DFT results

| Crystal | Symmetry | Functional | Mixing enthalpy with respect to C2 CaGe₄O₉ and C2 CaSn₄O₉ [meV/atom] |
|---|---|---|---|
| SnCaGe₃O₉ | C2, No. 5 | PBEsol | -31.96 |